First-principles data

hexagonal ZrMoN2(11-20) surface in P-6m2, thickness t = 7.3 Å; DFT (LDA); work function: 4.06 eV
cubic MnPtSb(110) surface in F-43m, thickness t = 8.8 Å; r2SCAN+rVV10; work function: 4.65 eV
WTiO4 in Cmmm, (010) surface, 6.9 Å film; DFT-PBEsol; work function: 5.23 eV
trigonal TaVC(11-20) surface in P3m1, thickness t = 6.1 Å; DFT-r2SCAN; work function: 3.59 eV
hexagonal HfMoN2(11-20) surface in P-6m2, thickness t = 3.6 Å; DFT (LDA); work function: 3.56 eV
tetragonal tungsten disilicide(110) surface in I4/mmm, thickness t = 6.8 Å; DFT-PBEsol; work function: 4.43 eV [measured: WSi2 (I4/mmm): work function = 4.62 eV]
epsilon-TiH2 in I4/mmm, (101) surface, 12.7 Å film; DFT (LDA); work function: 4.52 eV
MnP-type palladium monosilicide(010) surface in Pnma, thickness t = 5.2 Å; DFT-PBEsol; work function: 4.65 eV
monoclinic tetratantalum hafnium pentacarbide(100) surface in C2/m, thickness t = 13.7 Å; DFT-PBEsol; work function: 4.46 eV
monoclinic Ta2WS6 in Cm, isolated sheet, 1L nanosheet; vdW-DF-cx; work function: 6.08 eV
HfTaSe4 in P2/m, sheet, 2 layers; DFT (LDA); work function: 5.16 eV
rhombohedral TiTaCN(11-20) surface in R3m, thickness t = 4.6 Å; DFT-r2SCAN; work function: 3.83 eV
Au2Ag, (0001) film, about 14 Å thick ({111} on the underlying cubic axes), with Ni for the outermost Au; DFT-PBEsol; work function: 4.92 eV
orthorhombic titanium monosilicide(010) surface in Cmmm, thickness t = 4.1 Å; DFT-PBE; work function: 3.62 eV
fluorite-type lutetium dihydride(110) surface in Fm-3m, thickness t = 7.1 Å; revPBE+D3(BJ); work function: 1.81 eV
orthorhombic chromium tetraboride(110) surface in Immm, thickness t = 9.7 Å; DFT-r2SCAN; work function: 5.31 eV
orthorhombic FeCo4(001) surface in Immm, thickness t = 6.3 Å; DFT-PBE; work function: 4.50 eV
tetragonal BaAl4(100) surface in I4/mmm, thickness t = 9.1 Å; DFT-PBE; work function: 3.48 eV
germanium monotelluride, Sb_{Ge} in a sheet, 25% Sb substitution; DFT-HSE06 (remark: doubtful: the k-mesh, or the interpolation on it, may be too coarse); work function: 3.73 eV
Zr2SiGe in Pmn21, (010) surface, 7.0 Å film; DFT-r2SCAN; work function: 2.64 eV
rhombohedral boron subphosphide(10-11) surface in R-3m, thickness t = 9.5 Å; PBE+D3(BJ); work function: 5.76 eV
monoclinic PdNiSi2(001) surface in P21/m, thickness t = 5.8 Å; DFT-PBEsol; work function: 4.63 eV
tetragonal AlCu(110) surface in P4/mmm, thickness t = 11.8 Å; DFT (LDA); work function: 4.70 eV
hexagonal TaMn2(10-10) surface in P63/mmc, thickness t = 8.2 Å; DFT-PBEsol (remark: doubtful); work function: 4.38 eV